First-principles data

## NbN (space group P-6m2), Zn migration by the vacancy mechanism, on Nb's site, paired with a vacancy of Nb
DFT-r2SCAN results
remark: not checked against measurements
vacancy–solute binding energy, positive for attraction: 0.63 eV

## Ni2Si (space group Pnma), In migration by the vacancy mechanism, on Ni's site, paired with a vacancy of Ni, axes b < a < c
DFT-r2SCAN results
remark: not checked against measurements
vacancy–solute binding energy, positive for attraction: 0.43 eV